[PBEsol] YSeO3F (P21/m): minimum optical phonon frequency ω_min at the Γ point (imaginary modes negative) = 49.62 cm⁻¹